Computed values

Crystal; Symmetry; Case; Theory; Bader charge of one O atom 5.0 Å from the defect center [e]
alpha-quartz SiO2; P3221; As on Si's site next to Ge on Si's site, charge +1; DFT (r2SCAN); -1.63